Calculated properties

rev-vdW-DF2 gives conversion of adsorbed cyclo[CCHCHCHCH] to adsorbed CHCHCHCHC on TiN(100) terminated by both N and Ti a TS bond distance of the cleaving C–C bond of 2.32 Å, an imaginary frequency of the transition state (magnitude, rigid slab) of 259 1/cm, a net adsorbate charge at the transition state from Bader analysis of -0.92 e and a ΔE_ZPE‡ for the forward reaction of -0.08 eV. rev-vdW-DF2 predicts that dissociation of adsorbed NCCN into 2 adsorbed CN on Ru(0001) has a TS bond distance of the cleaving C–C bond of 1.94 Å, an imaginary frequency of the transition state (magnitude, rigid slab) of 368 1/cm, a net adsorbate charge at the transition state from Bader analysis of -1.36 e and a ΔE_ZPE‡ for the forward reaction of -0.08 eV. rev-vdW-DF2 predicts that cyclo[CCCHCHCH]* → CCHCHCHC* on Si-terminated Mo3Si(110) has a TS bond distance of the cleaving C–C bond of 2.14 Å, an imaginary frequency of the transition state (magnitude, rigid slab) of 311 1/cm, a net adsorbate charge at the transition state from Bader analysis of -1.73 e and a ΔE_ZPE‡ for the forward reaction of -0.08 eV. rev-vdW-DF2 predicts that the reaction CCHC* → CHC* + C* on Ni(111) has a TS bond distance of the cleaving C–C bond of 2.03 Å, an imaginary frequency of the transition state (magnitude, rigid slab) of 194 1/cm, a net adsorbate charge at the transition state from Bader analysis of -0.96 e and a ΔE_ZPE‡ for the forward reaction of -0.07 eV. rev-vdW-DF2 gives the surface reaction cyclo[CCCHCHCH](a) → CCHCHCHC(a) on the Mo(110) facet a TS bond distance of the cleaving C–C bond of 1.97 Å, an imaginary frequency of the transition state (magnitude, rigid slab) of 401 1/cm, a net adsorbate charge at the transition state from Bader analysis of -1.52 e and a ΔE_ZPE‡ for the forward reaction of -0.09 eV. rev-vdW-DF2 predicts that the reaction CHCCC* → CHC* + C2* on Al-terminated Al3Ta(110) has a TS bond distance of the cleaving C–C bond of 2.22 Å, an imaginary frequency of the transition state (magnitude, rigid slab) of 257 1/cm and a ΔE_ZPE‡ for the forward reaction of -0.08 eV. rev-vdW-DF2 predicts that the bond scission of adsorbed CHCN that gives CH* and CN* on the Si-terminated (111) surface of NiSi2 has a TS bond distance of the cleaving C–C bond of 2.08 Å, an imaginary frequency of the transition state (magnitude, rigid slab) of 437 1/cm, a net adsorbate charge at the transition state from Bader analysis of -1.95 e and a ΔE_ZPE‡ for the forward reaction of -0.07 eV. rev-vdW-DF2 predicts that C2H5* → CH3* + CH2* on Co/Si-terminated CoSi(100) has a TS bond distance of the cleaving C–C bond of 2.02 Å, an imaginary frequency of the transition state (magnitude, rigid slab) of 522 1/cm, a net adsorbate charge at the transition state from Bader analysis of -0.74 e and a ΔE_ZPE‡ for the forward reaction of -0.05 eV. rev-vdW-DF2 predicts that the reaction CHCC* → CH* + C2* on Si-terminated CoSi2(111) precovered with 8.1 O per nm² (1.12 nm² cell) (remark: the layer has a lower arrangement that the search missed; the barrier may be too high, as the path starts above the reactants' lowest state; the surface itself rearranges; counts from the reactant's rearranged layer; the top may be too high, as its layer is in a higher form than the reactant's; the search may have missed a lower arrangement of the layer; may include a further rebuilding of the surface) has a TS bond distance of the cleaving C–C bond of 2.07 Å, an imaginary frequency of the transition state (magnitude, rigid slab) of 303 1/cm, a net adsorbate charge at the transition state from Bader analysis of -2.67 e and a ΔE_ZPE‡ for the forward reaction of -0.05 eV. rev-vdW-DF2 predicts that the reaction CH2C(O)CHCC* → CCCHCO* + CH2* on Co(0001) has a TS bond distance of the cleaving C–C bond of 1.97 Å, an imaginary frequency of the transition state (magnitude, rigid slab) of 384 1/cm, a net adsorbate charge at the transition state from Bader analysis of -1.65 e and a ΔE_ZPE‡ for the forward reaction of -0.12 eV. rev-vdW-DF2 gives CHCHCHCHC* → CHCHCH* + CHC* on Si-terminated PtSi(011) (lattice parameters b < a < c) a TS bond distance of the cleaving C–C bond of 2.15 Å, an imaginary frequency of the transition state (magnitude, rigid slab) of 416 1/cm, a net adsorbate charge at the transition state from Bader analysis of -2.15 e and a ΔE_ZPE‡ for the forward reaction of -0.16 eV. rev-vdW-DF2 gives the reaction CCHCH(O)CHC* → CCHCHO* + CHC* on Ir(111) a TS bond distance of the cleaving C–C bond of 2.26 Å, an imaginary frequency of the transition state (magnitude, rigid slab) of 339 1/cm, a net adsorbate charge at the transition state from Bader analysis of -1.03 e and a ΔE_ZPE‡ for the forward reaction of -0.11 eV. rev-vdW-DF2 predicts that the bond scission of adsorbed CCHCHCHCC that gives CHCHCHC* and C2* on the Al-terminated (100) surface of RuAl has a TS bond distance of the cleaving C–C bond of 2.27 Å, an imaginary frequency of the transition state (magnitude, rigid slab) of 246 1/cm, a net adsorbate charge at the transition state from Bader analysis of -3.95 e and a ΔE_ZPE‡ for the forward reaction of -0.07 eV. rev-vdW-DF2 gives the reaction CCCC* → 2 C2* on Al/Sc-terminated Al3Sc(111) a TS bond distance of the cleaving C–C bond of 1.92 Å, an imaginary frequency of the transition state (magnitude, rigid slab) of 373 1/cm and a ΔE_ZPE‡ for the forward reaction of -0.06 eV. rev-vdW-DF2 predicts that the surface reaction CHC(O)O_ads → CO2_ads + CH_ads over Rh(111) has a TS bond distance of the cleaving C–C bond of 1.77 Å, an imaginary frequency of the transition state (magnitude, rigid slab) of 436 1/cm, a net adsorbate charge at the transition state from Bader analysis of -0.73 e and a ΔE_ZPE‡ for the forward reaction of -0.07 eV. rev-vdW-DF2 gives the bond scission of adsorbed CH3CH that gives CH3* and CH* on the Si-terminated (110) surface of Mo5Si3 a TS bond distance of the cleaving C–C bond of 2.08 Å, an imaginary frequency of the transition state (magnitude, rigid slab) of 527 1/cm, a net adsorbate charge at the transition state from Bader analysis of -0.98 e and a ΔE_ZPE‡ for the forward reaction of -0.11 eV. rev-vdW-DF2 gives the reaction cyclo[CCCHCHCH]* → CHCHCHCC* on Al-terminated θ-CuAl2(001) a TS bond distance of the cleaving C–C bond of 2.36 Å, an imaginary frequency of the transition state (magnitude, rigid slab) of 347 1/cm, a net adsorbate charge at the transition state from Bader analysis of -2.65 e and a ΔE_ZPE‡ for the forward reaction of -0.10 eV. rev-vdW-DF2 predicts that the surface reaction CH2C(O)CHNCHO_ads → OCHNCHCO_ads + CH2_ads over Cu(111) has a TS bond distance of the cleaving C–C bond of 2.40 Å, an imaginary frequency of the transition state (magnitude, rigid slab) of 58 1/cm, a net adsorbate charge at the transition state from Bader analysis of -1.43 e and a ΔE_ZPE‡ for the forward reaction of -0.12 eV.